Simulation summary

We ran r²SCAN+rVV10 on NaAgSnBr₄ (space group Imma, No. 74) and found that its me* along b is 0.36 m_0, its electron m* (∥ a) is 0.58 m_0 and its electron effective mass me* along the c direction is 0.76 m_0.

When K₆Na₃GaP₄ (space group P6₃/mmc, No. 194) is calculated with r²SCAN+rVV10, the in-plane (ab) electron effective mass is 0.21 m_0 and the electron effective mass me* along the c direction is 0.56 m_0.

We ran r²SCAN on Rb₂TiSi₆O₁₅ (space group Cc, No. 9) and found that its electron effective mass along an axis tilted 6 degrees from [101] is 32 m_0.

We ran r²SCAN+rVV10 on Sr₆As₂PN (space group P2₁/c, No. 14) and found that its me* along b is 0.20 m_0, its effective mass of electrons at an angle of 14° to the crystallographic a axis is 0.22 m_0 and its electron effective mass at 14° from the normal to the ab plane is 0.26 m_0.